Calculations on the reaction Rh(acac)(cod)* → Rh(acac)* + cod* on Rh(111) precovered with 5.1 O per nm² (1.57 nm² cell, acac: acetylacetonate, cod: 1,5-cyclooctadiene) with RPBE//rev-vdW-DF2 (remark: the barrier may be far too high, as the path may not begin at the reactant's lowest pose; any barrier to entering the layer is left out; only an estimate, as no saddle converged) yield an ETS − E(gas-phase reactant) of 3.72 eV.
With PBEsol ΔSCF on r2SCAN+rVV10 geometries, we obtain for a C atom (in C5MoO5; bonded to O and Mo, and to N of the surface; C-O 1.35 Å, C-Mo 2.46 Å, C-surface N 1.33 Å) of reacted Mo(CO)6 (split into C5MoO5 (on N and Si) and CO (on N and Si)) on pristine β-Si3N4(0001) (coverage 0.67 per nm²) (remark: its lab check passed, but had no case like this; the surface is metastable, as it has a lower form; other products may be lower; less sure, as electrons probably drifted into a level that the hole pulls down) a C 1s BE (vs. E_vac of the adsorbate-free surface, one-point calibration to experiment) of 292.46 eV.
With r2SCAN ΔSCF, we obtain for Mg replacing Hf paired with an interstitial Cu atom (Mg(Hf)–Cu(i)) in monoclinic hafnium oxide (charge -1, atom: O with 2 Hf at 2.02 to 2.11 Å, 1 Mg at 2.10 Å and 1 Cu at 2.16 Å, 2.1 Å from the defect) (remark: such values missed their lab check) an O 1s XPS chemical shift vs. the equivalent site in the defect-free crystal of -0.48 eV, a ΔEB(O 1s) relative to the perfect-crystal O site average of -0.73 eV, an initial-state component of the oxygen 1s XPS chemical shift, referenced to the same crystallographic site in the defect-free host of -0.38 eV and a final-state relaxation contribution to the O 1s BE shift from the perfect-lattice value at the same site of -0.10 eV.
Calculations on tetragonal (P42/nmc) Hf0.75Zr0.25O2:Gd with Gd at a cation-site fraction of 12.5% and compensating V_O at an O-site fraction of 3.12% (stress-free, one quasi-random Hf21Zr7Gd4O62 cell) with r2SCAN+rVV10 (remark: nearer to cubic than to tetragonal) yield a theoretical density of 9.273 g/cm³.
Calculations on SiH4* → SiH3* + H* over RuSi(110) in the CsCl structure type, Ru/Si-terminated, carrying 6.2 CO/nm² (0.97 nm² cell) with RPBE//rev-vdW-DF2 (remark: not checked against measurements; it may split as it lands) yield a surface reaction energy ΔE, each adsorbate in its own cell of -0.25 eV.
With r2SCAN+rVV10, we obtain for the band of the torsion of CH3 bonded to C (mixed with the motion of the slab's own bonds; one mode per cell) at the reacting site after the step N-H* + Hf(NEtMe)4 → N-Hf(NEtMe)3* + HNEtMe on silicon (100)-(2×1) surface with one NH2 group and one hydrogen atom per dimer and the groups lined up on one side of the row (1.2 nm² cell) (remark: the product may have lower forms; less sure, as it couples to atoms that were held) a harmonic frequency of 315 cm-1 and an ω_harm (D in place of H) of 249 cm-1.
Calculations on one N2 molecule in amorphous phase of As2Se3 (at one cell's lowest site, centred 2.84 Å from the nearest atom of the undisturbed glass, closest contact N to Se 3.15 Å) with r2SCAN+rVV10 (remark: not checked against measurements; a learned potential made the glass) yield an energy of solution from the gas phase (negative if energetically favourable) of -0.06 eV and a zero-point energy correction to the solution energy of 0.03 eV.
With r2SCAN+rVV10, we obtain for a 6-atom Ru cluster on the bare m-WO3(001) surface (lowest flat-lying form) (remark: may include a change of the surface itself; the flat form isn't level) a d_min(Ru-Ru) in the cluster of 2.31 angstrom, a closest contact with a surface O atom of 1.89 angstrom, a total Bader charge of the cluster of 2.20 e, a μ_spin(cluster), Hirshfeld of 1.5 μ_B and an adhesion energy from a single-point free-cluster reference at the supported geometry (positive if bound) of 7.17 eV.
With HSE06, we obtain for a substitutional Sn dopant paired with an interstitial H atom (Sn(C)–H(i)) in cubic diamond (carbon) (in its lowest form at each charge) (remark: the pair may not be bound) an ε(0/-1) − E_VBM at ΔV/V = -1.5% (hydrostatic) of 3.805 eV, an ε(0/-1) − E_VBM at ΔV/V = +1.5% (hydrostatic) of 3.767 eV, a thermodynamic transition level 0/-1 above the valence band edge for -2% biaxial strain on (001), in the most stable defect orientation of 3.514 eV, a thermodynamic transition level 0/-1 above the valence band edge for +2% biaxial strain on (001), in the most stable defect orientation of 3.414 eV, a defect level E(0/-1) − Ev in the most stable orientation, uniaxially stressed along [110] to -1% strain of 3.685 eV and a defect level E(0/-1) − Ev in the most stable orientation, uniaxially stressed along [110] to +1% strain of 3.660 eV.
With r2SCAN+rVV10, we obtain for a 6-atom Zn cluster on bare Ge(100), with buckled dimers (p(2×2)) (lowest heaped or upright form) (remark: may include a change of the surface itself; an atom lies within the surface) a d_min(Zn-Zn) in the cluster of 2.44 angstrom, a closest contact with a surface Ge atom of 2.43 angstrom, a total Bader charge of the cluster of 1.43 e, a μ_spin(cluster), Hirshfeld of 0.0 μ_B and an adhesion energy from a single-point free-cluster reference at the supported geometry (positive if bound) of 7.01 eV.
Calculations on W dopant at the coincidence-site-lattice interface between Cu(111) and two stacked graphene sheets (one solute atom per 0.66 nm², matched at 12:13 surface cells, rotated by 16.1°, graphene strained by -1.5% and -1.5%) with r2SCAN+rVV10 (remark: not checked against measurements; an idealized interface, with no sites tried inside the graphene) yield a ΔE_seg^s, bulk Cu substitutional site → Cu fracture surface (negative if segregation is favored) of 0.02 eV.
Calculations on an O atom (neighbours Ga at 1.86 Å (which has 6 O), Ga at 1.96 Å (6 O), In at 2.10 Å (6 O), Ga at 2.16 Å (5 O)) in amorphous In-Ga-O with In:Ga = 1:2 (defect-free, quenched sample 1, 1 eV broadening, energy scale calibrated to ZnO's measured peak) with r2SCAN with a full core hole (remark: such values missed their lab check; a learned potential made the glass) yield an O K-edge XANES onset energy at σ = 0.25 Mb of 532.45 eV, a center of mass of the O K-edge XAS spectrum between 528 and 548 eV of 539.49 eV, an E_peak (O K-edge XAS, peak 1 of 3) of 534.7 eV, an O K-edge absorption peak energy (2nd of 3 peaks) of 540.6 eV and an O K-edge photoabsorption peak location (no. 3 of 3) of 543.8 eV.
With RPBE//r2SCAN+rVV10, we obtain for the reaction Cu* + 2 Cl* + PF3(g) → Cu vacancy + CuCl2(PF3)(g) at a top Cu atom (originally bonded to 4 Cl) on CuCl2(001) surface (1.67 nm² cell) (remark: not checked against measurements; a lower magnetic state may exist; its electronic state is in doubt) a net reaction energy per atom removed of 0.96 eV.
With r2SCAN with HSE06 band edges, we obtain for Ir replacing Zn (IrZn) in ordered Mg0.5Zn0.5O (Pmc2_1, orthorhombic) (an ordered alloy) (remark: spin-orbit coupling matters here, and is left out; less sure for a partly filled d or f shell; the host's gap may be too narrow) a trap level Et − Ev (2+/+) of 1.74 eV, a trap depth Ec − Et (2+/+) of 2.12 eV, a trap level Et − Ev (+/0) of 2.80 eV, a donor ionization energy (+/0) of 1.06 eV, an acceptor ionization energy (0/−) of 3.62 eV and a trap depth Ec − Et (0/−) of 0.25 eV.
With LAK on r2SCAN geometries, we obtain for an O atom (bonded to 1 In and 2 Ga; 3.33 Å from the defect) at an O vacancy holding one H (charge -1; as H on metal; the missing O was bonded to 1 In, 1 Ga and 1 Zn; nearest metals Ga at 1.6 Å, Zn at 1.7 Å, In at 2.5 Å, Zn at 3.2 Å and Ga at 3.2 Å) in amorphous InGaZnO_x (In/Ga/Zn molar ratio 1/2/1) (remark: such values missed their lab check; a learned potential made the glass; metals trap two of the electrons, and in HSE06 such forms are almost never as stable as charge +1) a ¹⁷O QCC (C_Q) of 5.62 MHz.
With rev-vdW-DF2//r2SCAN+rVV10, we obtain for the etch step *Ga + *AsH + HF(g) + NH3(g) → *Ga-F + *AsH-H + NH3(g) (HF splitting its H-F bond over Ga and AsH, with NH3 as the proton's relay) on GaAs(110) with one OH on each top Ga and one H on each top As (1.35 nm² cell) (remark: not checked against measurements; other bonds change too; the surface is metastable, as it has a lower form) a ΔEr from isolated reactants to desorbed products of 0.66 eV and an energy of reaction from the isolated reactants to the adsorbed products, without desorption of -0.04 eV.